Computed values

Q: What does HSE06 on r2SCAN+rVV10 geometries give for antipolar orthorhombic (Pbca) HfO2 (clamped to the polar phase's (101) plane at -1% biaxial strain, in its own lowest orientation) (remark: not checked against measurements)?
A: The highest occupied level relative to that of the polar Pca2_1 film, aligned at the anions is -0.11 eV and the ΔE_CBM vs polar Pca21 film (anion alignment) is -0.20 eV.

Task: estimate the HSE06 on r2SCAN+rVV10 geometries result for Pca2₁ Hf0.5Zr0.5O2 with 6.25% Y on cation sites, compensated by vacancies on 1.56% of O sites (in-plane lattice fixed to the polar phase's (001) plane at -1% biaxial strain, most stable orientation of this phase, one Hf15Zr15Y2O63 special quasirandom structure) (remark: not checked against measurements).
Answer: highest occupied level relative to that of the polar Pca2_1 film, aligned at the anions 0.00 eV and ΔE_CBM vs polar Pca21 film (anion alignment) 0.00 eV

Task: estimate the HSE06 on r2SCAN+rVV10 geometries result for the antipolar Pbca phase of HfO2 with Ca substituted on 3.12% of the cation sites and 1.56% of the O sites vacant for charge compensation (in-plane lattice fixed to the polar phase's (111) plane at -3% biaxial strain, most stable orientation of this phase, one Hf31CaO63 special quasirandom structure) (remark: not checked against measurements).
Answer: highest occupied level relative to that of the polar Pca2_1 film, aligned at the anions -0.12 eV and ΔE_CBM vs polar Pca21 film (anion alignment) 0.07 eV

Task: estimate the HSE06 on r2SCAN+rVV10 geometries result for non-polar orthorhombic (Pbcn) HfO2 with Ce on 6.25% of the cation sites (clamped to the polar phase's (001) plane at +2% biaxial strain, in its own lowest orientation, one quasi-random Hf30Ce2O64 cell) (remark: not checked against measurements).
Answer: highest occupied level relative to that of the polar Pca2_1 film, aligned at the anions -0.16 eV and ΔE_CBM vs polar Pca21 film (anion alignment) -0.21 eV

Task: estimate the HSE06 on r2SCAN+rVV10 geometries result for polar orthorhombic (Pca21) Hf0.5Zr0.5O2 with Mg on 3.12% of the cation sites and compensating vacancies on 1.56% of the O sites (clamped to the polar phase's (111) plane at -2% biaxial strain, in its own lowest orientation, one quasi-random Zr16Hf15MgO63 cell) (remark: not checked against measurements).
Answer: highest occupied level relative to that of the polar Pca2_1 film, aligned at the anions 0.00 eV and ΔE_CBM vs polar Pca21 film (anion alignment) 0.00 eV

Task: estimate the HSE06 on r2SCAN+rVV10 geometries result for ZrO2, tetragonal, S.G. P42/nmc, 6.25% of cation sites occupied by Ti (in-plane lattice fixed to the polar phase's (111) plane at 0% biaxial strain, most stable orientation of this phase, one Zr30Ti2O64 special quasirandom structure) (remark: not checked against measurements).
Answer: highest occupied level relative to that of the polar Pca2_1 film, aligned at the anions -0.16 eV and ΔE_CBM vs polar Pca21 film (anion alignment) 0.31 eV

Q: What does HSE06 on r2SCAN+rVV10 geometries give for P42/nmc tetragonal ZrO2, Ba on 3.12% of cation sites, compensating O vacancies on 1.56% of O sites (in-plane lattice fixed to the polar phase's (111) plane at -1% biaxial strain, most stable orientation of this phase, one Zr31BaO63 special quasirandom structure) (remark: not checked against measurements)?
A: The highest occupied level relative to that of the polar Pca2_1 film, aligned at the anions is -0.05 eV and the ΔE_CBM vs polar Pca21 film (anion alignment) is 0.20 eV.

Q: What does HSE06 on r2SCAN+rVV10 geometries give for polar orthorhombic (Pca21) ZrO2 with Ce on 6.25% of the cation sites (clamped to the polar phase's (111) plane at -2% biaxial strain, in its own lowest orientation, one quasi-random Zr30Ce2O64 cell) (remark: not checked against measurements)?
A: The highest occupied level relative to that of the polar Pca2_1 film, aligned at the anions is 0.00 eV and the ΔE_CBM vs polar Pca21 film (anion alignment) is 0.00 eV.

Task: estimate the HSE06 on r2SCAN+rVV10 geometries result for the antipolar Pbca phase of HfO2 with Ba substituted on 3.12% of the cation sites and 1.56% of the O sites vacant for charge compensation (in-plane lattice fixed to the polar phase's (111) plane at -1% biaxial strain, most stable orientation of this phase, one Hf31BaO63 special quasirandom structure) (remark: not checked against measurements).
Answer: highest occupied level relative to that of the polar Pca2_1 film, aligned at the anions -0.09 eV and ΔE_CBM vs polar Pca21 film (anion alignment) 0.17 eV

Q: What does HSE06 on r2SCAN+rVV10 geometries give for the antipolar Pbca phase of Hf0.5Zr0.5O2 with Sc substituted on 6.25% of the cation sites and 1.56% of the O sites vacant for charge compensation (in-plane lattice fixed to the polar phase's (001) plane at 0% biaxial strain, most stable orientation of this phase, one Hf15Zr15Sc2O63 special quasirandom structure) (remark: not checked against measurements)?
A: The highest occupied level relative to that of the polar Pca2_1 film, aligned at the anions is -0.11 eV and the ΔE_CBM vs polar Pca21 film (anion alignment) is -0.01 eV.

Q: What does HSE06 on r2SCAN+rVV10 geometries give for tetragonal (P42/nmc) HfO2 with Si on 6.25% of the cation sites (clamped to the polar phase's (001) plane at -1% biaxial strain, in its own lowest orientation, one quasi-random Hf30Si2O64 cell) (remark: not checked against measurements; the tetragonal cell is distorted, and is tetragonal only on average)?
A: The highest occupied level relative to that of the polar Pca2_1 film, aligned at the anions is -0.11 eV and the ΔE_CBM vs polar Pca21 film (anion alignment) is -0.04 eV.

Task: estimate the HSE06 on r2SCAN+rVV10 geometries result for Pca2₁ ZrO2 with 6.25% Y on cation sites, compensated by vacancies on 1.56% of O sites (in-plane lattice fixed to the polar phase's (111) plane at -3% biaxial strain, most stable orientation of this phase, one Zr30Y2O63 special quasirandom structure) (remark: not checked against measurements).
Answer: highest occupied level relative to that of the polar Pca2_1 film, aligned at the anions 0.00 eV and ΔE_CBM vs polar Pca21 film (anion alignment) 0.00 eV